r2SCAN predicts that KLi₂BO₃ (Pmmn, no. 59) has a net magnetic moment μ of 0.00 μB per atom. r2SCAN predicts that Cs3Ca2Br7 (I4/mmm) has a net magnetic moment μ of 0.00 μB per atom. r2SCAN gives Ca₆MnN₅ (P6₃/mcm, no. 193) a ΔEf of -1.02 eV per atom. r2SCAN gives Na₂CdSiO₄ (I4̄2m, no. 121) a ΔEf of -2.19 eV per atom.